PET-OMAD-S (machine-learned potential) run on PdHfO3 [R-3], +3% uniaxial strain along [0001], other dimensions held finished: E(ε) − E(0) = 5.415 meV atom⁻¹, uniaxial tensile stress (negative in compression) = 4.653 GPa
GGA-PBE run on alarsite (AlAsO4), biaxially strained by +3% in the (0001) plane, cell otherwise fixed finished: E(ε) − E(0) = 4.760 meV atom⁻¹, mean in-plane stress σ_∥ (positive = tensile) = 1.882 GPa
PET-OMat-S (machine-learned potential) run on Ag1 As4 Cu3 S4 [Pm, no. 6], -1% equibiaxial strain in (001) finished: E(ε) − E(0) = 1.305 meV atom⁻¹, mean in-plane stress σ_∥ (positive = tensile) = -1.024 GPa
PET-OMat-S (machine-learned potential) run on Ca3 Si8 Sr1 [C222, no. 21], uniaxially strained by -3.6% along [010], zero transverse strain finished: E(ε) − E(0) = 16.30 meV atom⁻¹, uniaxial tensile stress (negative in compression) = -7.067 GPa